DFT results

[PBEsol] CdZnGe2O6 (R3), neutral Zn vacancy, 40-atom cell, from the pure elements: E_f = 5.64 eV
[PBE] (110) TaCrO4 surface (I4_1md), t_film = 7.0 Å: net magnetic moment μ = 0.50 Bohr magnetons per atom
[HSEsol] TiZrSi2O8 (P1) (remark: doubtful: it includes the strain energy of another functional's geometry): enthalpy of mixing ΔH_mix from the C2 end members TiSiO4 and ZrSiO4 = 4.852 meV per atom
[PBEsol] ZnCdSSe (Pmm2), aluminum atom occupying a zinc lattice site (AlZn), +0.75% biaxial strain in the (100) plane ({100} in the parent tetragonal cell), 1/8 doping: lattice parameter along the a axis = 3.998 Å, unit cell dimension b = 4.085 Å, unit-cell edge length c = 5.830 Å, mean distance between the dopant and its 4 nearest neighbours = 2.368 Å, relative change in volume per atom = 0.747 %
[PBEsol] (11-20) VGaC2 surface (R3m), t_film = 6.5 Å: electron affinity = 3.91 eV
[PET-OMat-S (machine-learned potential)] Ta2NbP3 (P-62m): single-crystal elastic constant C44 = 187.6 GPa, ν_VRH = 0.240, v_L (polycrystal) = 6.181 km/s, isotropic aggregate V_S = 3.615 km/s, Debye temperature (elastic) = 473.3 K
[PBEsol] Ni2CoFe2 (I4/mmm): theoretical energy band gap = 0.00 eV
[LDA] (101) Ru2LaP2 surface (I4/mmm), t_film = 7.5 Å (remark: doubtful: it includes the strain energy of another functional's geometry): surface formation energy = 1.87 J/m²
[PET-OMat-S (machine-learned potential)] CaV2As2 (P-3m1): lowest zone-center optical phonon frequency (negative if imaginary) = 97.84 cm-1
[PBE] Si3C2 (R-3m), neutral C-on-Si antisite (next to 1 C), 40-atom cell: maximum change in position of a host atom = 0.360 Å
[GFN1-xTB (tight binding)] GeSiC (P3m1), neutral silicon-site vacancy (VSi) (3-fold site), simulation box of 24 atoms: average DOS within approximately ±0.4 eV of the Fermi level = 0.171 states/eV per atom
[PET-OMat-S (machine-learned potential)] (100) orthorhombic CrYO3 surface, t_film = 11.0 Å (remark: not the ground state): surface formation energy = 1.48 J/m²
[HSE06@PBE] (11-20) Ga3P2As surface (P3m1), t_film = 5.9 Å: electron affinity = 4.62 eV
[revPBE] (100) Al2GaLi3O6 surface (C2/m), t_film = 8.7 Å: ionization energy = 4.87 eV
[PET-MAD-S 1.6 (machine-learned potential)] InSc6N7 (C2/m), neutral scandium-site vacancy (VSc) (site 3 of 3), 42-atom cell, chemical potentials of the pure elements: E_f = 8.48 eV
[PBEsol+D4] MgTe, thin film exposing the (10-10) face, roughly 7 angstroms thick: electron affinity = 4.14 eV